Calculated properties

Crystal, Symmetry, System, Theory, Remark, Computed largest spacing between adjacent energy levels near the Fermi level [eV], Computed gap between the highest occupied and lowest unoccupied levels [eV]
TiC2O6, "P21/c, No. 14", "Bi_Ti center, sublattice concentration 1/4", PBEsol, doubtful: the cell isn't fully relaxed, 1.493, 0.178